DFT results

| compound | symmetry | case | functional | remark | result |
|---|---|---|---|---|---|
| Ba3Mn3O7 | Cc | - | HSE06 hybrid DFT | - | formation energy per atom -2.30 eV/atom |
| CsH6IrMn | P6_322 | - | r2SCAN meta-GGA | - | net magnetic moment μ 0.00 Bohr magnetons per atom |
| K3NiPt5 | P-3m1 | - | r2SCAN meta-GGA | - | net magnetic moment μ 0.00 Bohr magnetons per atom |
| AgP | C2/m | no spin | r²SCAN+rVV10 | - | formation energy per atom 0.00 eV/atom |
| AlBiK | I4_1/amd | - | r2SCAN meta-GGA | - | net magnetic moment μ 0.00 Bohr magnetons per atom |
| Ni2O5P | I4_1/amd | - | a test of r²SCAN+U's magnetic order (no splitting calculated) | not an altermagnet | mean AM spin splitting at the HSE06 level 0.000 eV |
| CoZn | Pnma | (010) surface | DFT (PBEsol) | - | γ_surf 1.63 J/m² |
| Ac6O12Os | R-3 | - | r2SCAN meta-GGA | the magnetic order is undecided | net magnetic moment μ 0.11 Bohr magnetons per atom |
| Ga2LaO6Y | C2/c | - | r2SCAN meta-GGA | - | formation energy per atom -2.98 eV/atom |
| Al2BaO5Pd | P2_1/c | - | r2SCAN meta-GGA | - | formation energy per atom -2.65 eV/atom |
| Ge2LaO24Sr7V6 | R-3m | - | DFT (PBEsol) | - | mass per unit volume 5.90 g/cm³; decomposition energy (negative if stable) 48 meV atom⁻¹; density of states at the Fermi level 0.31 per eV per atom |
| LaPd5 | P6/mmm | (20-21) surface | r2SCAN meta-GGA | - | E_vac − E_F 4.07 eV |